Calculated properties

Zr2TaNbN4 (Cm), 1 + 1 superlattice by PET-OMAD-S (machine-learned potential) -> elastic Debye temperature 585.4 K
AlAsGaSb (No. 6), 1 + 1 superlattice by PET-OMAD-S (machine-learned potential) -> elastic Debye temperature 292.7 K
MnCoAs2P2 (P2/m), 1 + 1 superlattice by SevenNet-0 (machine-learned potential) -> elastic Debye temperature 370.6 K
AlB4GaN6 (No. 6), 1 + 1 superlattice by MACE-MPA-0 (machine-learned potential) -> elastic Debye temperature 1019 K
CrMoNi6 (No. 25), 1 + 1 superlattice by MACE-MPA-0 (machine-learned potential) -> elastic Debye temperature 477.1 K
GeLaSi (No. 119), 1 + 1 superlattice by PET-MAD-S 1.6 (machine-learned potential) -> elastic Debye temperature 229.5 K
ordered AlSb0.25As0.75 (No. 156) by PET-MAD-S 1.6 (machine-learned potential) -> elastic Debye temperature 345.8 K
AsGa4PSb2 (No. 8) by PET-OMat-S (machine-learned potential) -> elastic Debye temperature 282.4 K